We ran DFT (PBE) on rhombohedral Sn₆Cu₅Co (space group R3̄) (-3% biaxial strain in the (0001) plane) and found that its lattice parameter along the a axis is 6.909 Å, its unit-cell edge length c is 15.84 Å, its crystal density is 8.287 g/cm3, its average nearest-neighbor distance is 2.574 Å, its shortest center-to-vertex distance in the Cu coordination polyhedron is 2.574 Å and its maximum distance from Cu to its first-shell neighbors is 2.711 Å.
We ran DFT (PBEsol) on cubic SrF2 (space group Fm-3m) (+1% biaxial strain in the (110) plane) and found that its ΔE vs. the undeformed cell is 0.860 meV/atom and its average in-plane normal stress (+ tensile, − compressive) is 1.205 GPa.
When SrNbO2S (space group P4/mmm) is calculated with DFT (PBE) (remark: doubtful: it includes the strain energy of another functional's geometry), the ΔEf is -2.25 eV atom⁻¹.
We ran DFT (PBE) on Pb2TeS (space group P4/mmm) (+1.8% shear strain between [110] and [001]) and found that its lowest optical phonon frequency at Γ (imaginary shown as negative) is -89.40 cm-1.
We ran HSE06@PBE on orthorhombic HfGeO₄ (space group Cmmm) (-1.5% biaxial strain in the (001) plane) and found that its calculated minimum direct energy gap is 3.623 eV.
When trigonal ZnHgS₂ (space group P3m1) (+6.75% shear strain between [1-100] and [11-20]) is calculated with HSE06@PBE, the calculated minimum direct energy gap is 1.154 eV.
When BaZnOS (space group Cmcm) is calculated with GLLB-SC, the calculated minimum direct energy gap is 4.307 eV.
When monoclinic Pt₃TiSSe₇ (space group Pm) is calculated with r²SCAN+rVV10 (remark: doubtful: it includes the strain energy of another functional's geometry), the ΔEf is -0.64 eV atom⁻¹.